Sr2FeOsO6 (No. 123), P4/mmm order with 67% unlike pairs by DFT-PBE -> spin polarization ratio near the Fermi energy 13.49 %
Bi2FeAlO6 (No. 225) by DFT (r2SCAN) -> spin polarization ratio near the Fermi energy -99.78 %
HfTaV2S8 (P2/m) by DFT (LDA) -> spin polarization ratio near the Fermi energy 25.12 %, highest spin magnetic moment among all atomic sites 0.713 μ_B
EuSnN2 (No. 156) by DFT (r2SCAN) (remark: doubtful) -> spin polarization ratio near the Fermi energy 83.51 %
Co5Mo3 (No. 155), on the lattice of W5Mo3 by DFT (LDA) -> spin polarization ratio near the Fermi energy 0.50 %, highest spin magnetic moment among all atomic sites 0.669 μ_B
bcc Fe (Im-3m), +4.5% biaxial strain in the (111) plane by DFT-PBEsol (remark: doubtful) -> spin polarization ratio near the Fermi energy 35.04 %, energy relative to the unstrained structure 50.75 meV atom⁻¹
Cr5Te8 (No. 12), +1% biaxial strain in the (001) plane by DFT (LDA) -> spin polarization ratio near the Fermi energy 16.72 %, highest spin magnetic moment among all atomic sites 2.625 μ_B, energy relative to the unstrained structure 1.521 meV atom⁻¹, avg. in-plane stress (+ = tension) 1.081 GPa
YBaCuFeO5 (No. 99), +3% uniaxial strain along [001] by DFT (LDA) -> spin polarization ratio near the Fermi energy -25.37 %, highest spin magnetic moment among all atomic sites 3.233 μ_B, energy relative to the unstrained structure 2.968 meV atom⁻¹, σ_uniaxial (tensile > 0) 2.838 GPa
ordered Mo0.5W0.5S2 (No. 14), at 5 GPa by DFT-PBE -> spin polarization ratio near the Fermi energy -2.77 %
Ba2RuSnO6 (No. 123) by DFT-PBE (remark: doubtful) -> spin polarization ratio near the Fermi energy 2.54 %, highest spin magnetic moment among all atomic sites 1.107 μ_B
Mn2FeCo (No. 71), +2.4% biaxial strain in the (001) plane, other dimensions held by DFT-PBEsol -> spin polarization ratio near the Fermi energy 40.55 %, avg. in-plane stress (+ = tension) 11.23 GPa
ErAgOS (No. 119) by DFT (r2SCAN) -> spin polarization ratio near the Fermi energy -96.33 %, highest spin magnetic moment among all atomic sites 2.861 μ_B
AlVO2Se2 (No. 187), at 6 GPa by PBE+D3(BJ) (remark: doubtful) -> spin polarization ratio near the Fermi energy -27.45 %
La2MoN2O2 (No. 187), at 3 GPa by WC (remark: doubtful) -> spin polarization ratio near the Fermi energy -21.48 %
FeBi2Se4, ultrathin sheet, +1.5% biaxial strain in its plane by DFT (LDA) -> spin polarization ratio near the Fermi energy -65.97 %, highest spin magnetic moment among all atomic sites 3.153 μ_B, energy relative to the unstrained structure 3.115 meV atom⁻¹, average in-plane stress σ2D (+ tensile, − compressive) 1.717 N/m
VGe3 (No. 223) by DFT (r2SCAN) (remark: doubtful) -> spin polarization ratio near the Fermi energy -12.00 %